PBE+U gives Cr4Pb2O9F2 (space group C2/m, monoclinic) an atomic volume of 12 A^3/atom.